Computed values

We ran r²SCAN on the V_C^{×} defect in Nb4TaC4 (Cm, #8) and found that its change in total supercell magnetisation on introducing a vacancy is 0.00 Bohr magnetons. When C on P's site in CdZnGe2P4 (I-4) is calculated with a hydrogen-like model (on r²SCAN's band mass) (remark: a hydrogen-like estimate), the acceptor ionization energy is 0.03 eV and the deepest defect level measured from the nearest band edge is 0.03 eV. We ran r²SCAN on AlCu3Se4 (I-42m, #121) and found that its density ρ is 5.28 g cm⁻³, its decomposition energy (negative if stable) is 3 meV/atom, its cohesive energy Ec is 3.65 eV atom⁻¹ and its DOS at EF is 0.76 per eV per atom. We ran the study of doping limits (r²SCAN, against HSE06's band edges) on Mo5Tl4O17 (P-1, #2) and found that its n-type Fermi-level limit below EC is 0.53 eV and its p-type dopability limit above the valence band edge is 1.23 eV. We ran RPBE on Bi3In5 (100) (I4/mcm, #140) and found that its vacuum work function is 3.93 eV. When Mg3CaO4 (010) (Cmmm, #65) is calculated with r²SCAN, the E_surf is 0.91 J/m^2. We ran r²SCAN+rVV10 on In15AuAg16Te24Se8 (P1, #1) and found that its mean atomic volume is 31.7 Å³/atom. When the V_S^{×} defect in ordered Cd0.75Zn0.25S (P-43m, #215) (S-rich conditions) is calculated with r²SCAN+rVV10, the defect formation enthalpy ΔHf is 2.74 eV. When Zr on Ta's site in Li2TaNbO6 (R3) is calculated with the study of a defect (r²SCAN, along one configuration coordinate), the defect luminescence FWHM at room temperature is 0.73 eV and the HR factor of the defect is 23.7. We ran HSE06+D3 on InGeTe3 (R-3, #148) and found that its computed Eg^dir is 1.05 eV, its bandgap calculated with spin–orbit coupling (SOC) is 0.74 eV, its density ρ is 6.42 g cm⁻³ and its decomposition energy (negative if stable) is -27 meV/atom. We ran an optimally tuned hybrid (PBE-based) on Zr3Y4O12 (P-1, #2) and found that its tuned percentage of short-range HF exchange is 24.7 % and its spread of the Wannier function used for tuning is 1.16 Å². When Mg4NiO6H2 (R-3m, #166) is calculated with r²SCAN+U+rVV10 (remark: the magnetic order is undecided), the net spin moment is 0.15 μB/atom. When Hf5Ge3 (P63/mcm) is calculated with r²SCAN, the density ρ is 12.15 g cm⁻³, the decomposition energy (negative if stable) is 8 meV/atom, the cohesive energy Ec is 6.17 eV atom⁻¹ and the DOS at EF is 0.37 per eV per atom. We ran r²SCANh on Cd15Mg8SiS24 (P1, #1) and found that its bandgap calculated with spin–orbit coupling (SOC) is 1.55 eV, its density ρ is 3.82 g cm⁻³ and its decomposition energy (negative if stable) is 61 meV/atom. We ran RPA on RPBE's orbitals, for r²SCAN+rVV10's lowest face on MoTiC2 (R-3m, #166) and found that its surface formation energy calculated within the random-phase approximation (RPA) is 1.77 J/m^2. We ran the study of doping limits (r²SCAN+rVV10, against HSE06's band edges) on antiperovskite Li3OBr (Pm-3m) and found that its n-type Fermi-level limit below EC is 0.85 eV and its p-type dopability limit above the valence band edge is 0.33 eV.